DFT results

| Crystal | Symmetry | Theory | Result |
|---|---|---|---|
| Pd3Cu2Au3 | Pmmm | DFT-r2SCAN | interband ε2 (3 eV) 11; interband ε2 (5 eV) 4.9 |
| Nb2Pt9Ag | P4/mmm | DFT-r2SCAN | interband ε2 (3 eV) 28; interband ε2 (5 eV) 7.3 |
| MnNi₃Ge₂ | P6₃/mmc | DFT-r2SCAN | mean Bader basin volume (Mn) 10.8 Å³; mean Bader basin volume (Ni) 11.8 Å³; mean Bader basin volume (Ge) 14.1 Å³ |
| Ba₂GdAg₅Se₆ | C2/m | r2SCAN+rVV10 | magnetic moment 0.00 μB per atom |